compound; theory; nearest-neighbor distance from adsorbate Mo to surface Mo [angstrom]; nearest-neighbour Br_ads–Mo_surf distance [angstrom]; nearest-neighbour O_ads–Mo_surf distance [angstrom]; largest Mo-Br bond length inside the adsorbate [angstrom]; d_Mo–O of the adsorbed species [angstrom]
MoOBr3* on Mo(110); rev-vdW-DF2; 2.45; 2.78; 2.10; 2.77; 2.15